Formula & Space group & System & Theory & Result \\
\hline
Sr3Pt2Ga & Cmcm & (0 4 1) surface & r²SCAN & surface energy 0.6 J/m2 \\
MoPt3Si4 & Pnma & Zr in dilute solid solution & r²SCAN & heat of solution of Zr -1.00 eV; heat of solution of Zr at saturation 1.33 eV; change of volume by one atom of Zr 7.5 Å³ \\
Mg16Sn8Ge8P31N & P1 & - & r2SCANh & calculated band gap with spin-orbit coupling 2.04 eV; density 3.27 g/cm³; energy above competing phases 35 meV/atom \\
La3BO3N2 & Pnma & - & r²SCAN & energy of formation -2.7 eV/atom \\